Simulation summary

HgCdO2 (space group R-3m), (10-14) surface, ending in O over HgCd | r2SCAN meta-GGA | E_surf 0.91 J m⁻²
Ba2MgSi2O7 (001) surface (space group P-421m), terminated by 2 Ba over 2 O | r2SCAN meta-GGA | E_surf 0.98 J m⁻²
Ca2Au2Pb (space group P4/mbm), (201) surface, ending in Au over Ca | r2SCAN meta-GGA | E_surf 0.65 J m⁻²
WMo5Al2 (space group P-4m2), (001) surface, ending in half a plane of Mo over Mo2Al | r2SCAN meta-GGA | E_surf 2.95 J m⁻²
MnFeB2 (012) surface (space group P21/m), terminated by 2 B over MnFe | r2SCAN meta-GGA | E_surf 2.17 J m⁻²
BaMnO(BO3) (space group Pnma), (101) face, terminated by O (out of BaO3) over B, Ba, BaO2 (out of BaO3) and O | r2SCAN+U | E_surf 0.76 J m⁻²
Na(CH4ON2)Cl·H2O (100) surface (space group C2), terminated by H over H and N | r2SCAN+rVV10 | E_surf 0.26 J m⁻²
Ti3GaN (010) surface (space group Cmcm), terminated by half a layer of Ga over 2 Ti | r2SCAN meta-GGA | E_surf 2.33 J m⁻²
RhSbP (100) surface (space group P21/c), terminated by Sb over Rh | r2SCAN meta-GGA | E_surf 1.07 J m⁻²
ZnSO4 (space group Pnma), (110) surface, ending in O over O | r2SCAN meta-GGA | E_surf 0.47 J m⁻²
C4H12CaO10 (010) surface (space group P-1), terminated by H over H and H | r2SCAN+rVV10 | E_surf 0.28 J m⁻²
CuMg9O10 (30-1) surface (space group C2/m), terminated by CuMg9O10 over CuMg9O10 | r2SCAN meta-GGA | E_surf 1.03 J m⁻²